formula, space group, case, method, remark, result
Cl segregated to the coincidence interface between Cu(001) and TiN(001), -, "one solute atom per 0.83 nm², with TiN strained 1.5% and 1.5% to fit a 13:9 surface-cell match at 33.7° rotation", DFT (r2SCAN), "this method missed its lab check; an idealized interface, with no sites tried inside the TiN; a lower, rearranged form on a fracture surface isn't counted; a lower, rearranged form isn't counted", Rice-Wang change in the work of separation per solute atom (negative if embrittling) (solute on the Cu fracture surface) -2.15 eV; change in the work of separation per area (solute on the Cu fracture surface) -0.41 J/m²
monoclinic HfO2, P21/c, "S on O's site, charge -1, spin 1/2, on the O site with 3 Hf at a mean 2.08 Å, about C1 symmetry", r2SCAN on HSE06 geometries, -, net spin on all the Hf atoms 0.67 electrons; net spin on all the O atoms 0.32 electrons; net spin on all the S atoms 0.01 electrons